Calculated properties

## Ca4Mg2As2BiSb (Cm)
r2SCAN results
mean atomic volume: 28 Å³/atom

## CsNpCuS3 (Cmcm)
PBEsol results
E_form: -1.2 eV atom⁻¹

## ZrTi2N3 (C2/m)
MACE-MPA-0 (machine-learned potential) results
mean atomic volume: 11 Å³/atom

## Pd8InGa2 (Immm), Zn_Pd center (next to 2 Ga, 2 In and 7 Pd), 1-in-24 replacement
r2SCAN+rVV10 results
electronic DOS in a window of about ±0.4 eV centered on the Fermi energy: 0.336 states/eV per atom